First-principles data

## net reaction Mo(C₆H₆)(CO)₃(gas) + 6 HCOOH(gas) → Mo(solid) + 15 CO(gas) + 9 H₂(gas)
ωB97M(2) with measured sublimation enthalpies results
remark: the same calculation in ωB97M-V missed its lab check
ΔH_rxn(298 K): 10.22 eV